tantalum tungsten oxide Ta₂W₂O₁₁ (space group No. 5)
functional: r2SCAN meta-GGA
largest electronic linear electro-optic coefficient r^el: 1.63 pm/V

erbium silver silicide ErAgSi (space group No. 189)
functional: r2SCAN + SOC
remark: The undoped crystal's own electrons and holes change the coefficient by 10 μV/K or more up to 10²¹ per cm³ at 300 K, up to 10²¹ at 600 K and up to 10²¹ at 900 K, and the second set's often at heavier doping and lower temperature too. Those values, of which some even have their sign reversed, hang on the overlap, and on giving electrons and holes the same relaxation time. r2SCAN can close a real gap. In the DFT code and without spin-orbit coupling, HSE06 gives these bands no gap
intrinsic Seebeck coefficient along the a axis at room temperature: -6 uV/K
intrinsic Seebeck coefficient along the a axis at 600 K: 1 uV/K
intrinsic Seebeck coefficient along the a axis at 900 K: 13 uV/K
Seebeck coefficient along c at zero doping and T = 300 K: -22 uV/K
Seebeck coefficient along c at zero doping and T = 600 K: -25 uV/K
Seebeck coefficient along c at zero doping and T = 900 K: -20 uV/K